compound, space group, theory, lattice parameter a [Å], c-axis length [Å]
WMoSi2, P4mm, r2SCAN meta-GGA, 3.176, 5.533